First-principles data

DFT-PBE run on (11-20) ordered ZnS0.5Te0.5 surface (P3m1), 8.1 Å slab finished: ionization potential = 5.45 eV